Computed values

Crystal & Symmetry & Case & Theory & Remark & Result & experimental value \\
\hline
rhombohedral N2 Si1 Zn1 & R3m & (11$\bar{2}$0) slab, d$_{slab}$ = 4.6 Å & DFT-PBE & - & ionization energy 5.54 eV & - \\
monoclinic Ir1 Ru1 & C2/m & - & DFT-r2SCAN & - & mean density of states in a window of roughly ±0.2 eV centred on E$_{F}$ 0.860 states/eV per atom; mean magnitude of the group velocity on the Fermi surface 6.853 10⁵ m/s & - \\
rhombohedral Ga1 In1 Se3 & R3m & two-dimensional crystal, 1 monolayer & PBE+D4 & doubtful & ionization energy 6.13 eV & - \\
tetragonal Au4 Ti1 & I4/m & (110) slab, d$_{slab}$ = 4.6 Å & DFT-r2SCAN & - & average nearest-neighbour interatomic distance 2.724 Å; vertical distance between the film's topmost and bottommost nuclei 3.383 Å; closest atom–atom distance 2.710 Å & - \\
L21-Ni$_{2}$TiAl & - & neutral Al antisite on the Ni site ($\mathrm{Al_{Ni}}$), 32-atom supercell, elemental reference states & MACE-MPA-0 (machine-learned potential) & - & formation enthalpy 0.96 eV & - \\
Ga3AlN2P2 & Cm & (010) surface, 5.3 Å film & DFT-r2SCAN & - & E$_{vac}$ − E$_{CBM}$ 4.32 eV & - \\
rhombohedral ordered Mg$_{0.5}$Zn$_{0.5}$O & R$\bar{3}$m & F incorporated on the O sublattice ($\mathrm{F_{O}}$), substituted fraction x = 1/14 & PBE+D3 & doubtful: it includes the strain energy of another functional's geometry & substitution energy 1.06 eV & - \\
HfTiVN3 & P3m1 & (11-20) surface, 4.6 Å film & DFT-PBE & doubtful & calculated electronic band gap 0.00 eV & - \\
monoclinic As2 Ba1 Pd2 & P2/m & neutral Ba vacancy ($\mathrm{V_{Ba}}$), 30-site supercell & DFT-PBE & - & mean density of states in a window of roughly ±0.4 eV centred on E$_{F}$ 0.515 states/eV per atom & - \\
rhombohedral Ge1 S1 Sn1 Te1 & R3m & (11$\bar{2}$0) slab, d$_{slab}$ = 6.2 Å & DFT-PBEsol & - & average nearest-neighbour interatomic distance 2.565 Å; vertical distance between the film's topmost and bottommost nuclei 4.254 Å; closest atom–atom distance 2.444 Å & - \\
trigonal C1 Nb1 Ta1 & P3m1 & - & DFT-PBE & - & cell length a 3.128 Å; lattice parameter c 4.974 Å; density ρ 11.26 g cm⁻³; average nearest-neighbour interatomic distance 2.195 Å; closest atom–atom distance 2.191 Å & - \\
trigonal Cd4 Hg2 S3 Se3 & P3m1 & neutral Hg antisite on the Cd site ($\mathrm{Hg_{Cd}}$) (site 2 of 4), 36-atom supercell, elemental reference states & DFT-r2SCAN & - & formation enthalpy 1.10 eV & - \\
SnGe & P3m1 & (11-20) surface, 6.5 Å film, hydrogen-capped & PBEsol+D3(BJ) & - & calculated min. direct gap 1.141 eV & - \\
wurtzite ZnS & - & (10$\bar{1}$0) slab, d$_{slab}$ = 13.0 Å & DFT-PBE & doubtful: it includes the strain energy of another functional's geometry & surface formation energy 0.36 J/m^2 & - \\
fluorite-type PtGa$_{2}$ & - & - & DFT-r2SCAN & doubtful & mean density of states in a window of roughly ±0.4 eV centred on E$_{F}$ 0.320 states/eV per atom & - \\
monoclinic Fe2 Mo1 Ni2 & C2/m & - & DFT-PBE & - & net magnetic moment μ 1.04 Bohr magnetons per atom & - \\
SnSiO4 & C2221 & (110) surface, 5.1 Å film & DFT-PBEsol & - & surface formation energy 0.38 J/m^2 & - \\
rhombohedral Co1 Cu1 Sb2 Ti2 & R3m & (11$\bar{2}$0) slab, d$_{slab}$ = 4.2 Å & DFT-r2SCAN & - & mean density of states in a window of roughly ±0.2 eV centred on E$_{F}$ 1.448 states/eV per atom & - \\
monoclinic ordered SnSe$_{0.75}$S$_{1.25}$ & Cm & - & PBE+D3 & doubtful & hole conductivity effective mass (directional harmonic mean) 1.090 m_e & - \\
orthorhombic O4 Pd1 W1 & Cmmm & two-dimensional crystal, 1 monolayer & rev-vdW-DF2 & - & E$_{vac}$ − E$_{F}$ 6.70 eV & - \\
In1 P1 & - & (110) slab, d$_{slab}$ = 10.5 Å & DFT (LDA) & - & E$_{vac}$ − E$_{CBM}$ 4.55 eV & electron affinity 4.38 eV (single crystal, (110) face, photoelectric threshold minus gap) \\
hexagonal N3 Nb2 Ta1 & P$\bar{6}$m2 & neutral N vacancy ($\mathrm{V_{N}}$) (next to 6 Nb), 24-site supercell & DFT-PBEsol & - & mean density of states in a window of roughly ±0.4 eV centred on E$_{F}$ 0.300 states/eV per atom & - \\
monoclinic C5 Hf7 Ti1 & Cm & - & revTPSS & - & mean density of states in a window of roughly ±0.4 eV centred on E$_{F}$ 0.416 states/eV per atom & - \\
orthorhombic Pt2 Si3 V1 & Pmc2$_{1}$ & neutral Pt antisite on the vanadium site ($\mathrm{Pt_{V}}$), 24-site supercell & DFT-PBE & - & mean density of states in a window of roughly ±0.4 eV centred on E$_{F}$ 0.289 states/eV per atom & - \\